An In atom (neighbours O at 2.15, 2.18, 2.19, 2.28, 2.29 and 2.34 Å; nearest metal Ga at 3.28 Å; 4.48 Å from the defect) at an O vacancy holding two H (charge +1; as one H on metal and a hydroxyl; the missing O was bonded to 1 In and 2 Ga; nearest metals Ga at 2.0 Å, Ga at 2.2 Å, In at 2.3 Å, Zn at 2.9 Å and Zn at 3.0 Å) in InGaZnO₄ in the amorphous phase was studied in HSE06 on r2SCAN geometries (remark: not checked against measurements; a learned potential made the glass; it may ionize in a larger cell; this method's Ga and In couplings were 30 to 70% too small in two measured radicals; the isotropic part lacks core polarization; this form is never the stable one in HSE06), where its isotropic ¹¹⁵In hyperfine coupling equals 143 MHz, its principal ¹¹⁵In hyperfine value (smallest in size) equals 143 MHz, its principal ¹¹⁵In hyperfine value (middle in size) equals 143 MHz and its principal ¹¹⁵In hyperfine value (largest in size) equals 145 MHz.